Simulation summary

A (10-11) film of IrPd2Sn4 (about 11 Å thick (on the ordered crystal's own axes)) was studied in HSE06, where its density of states within about 0.2 eV of the Fermi level equals 0.410 states/eV per atom.
Within r²SCAN+SOC, VRu2Ga [Fm-3m] is found to have a density of states within about 0.2 eV of the Fermi level of 0.140 states/eV per atom.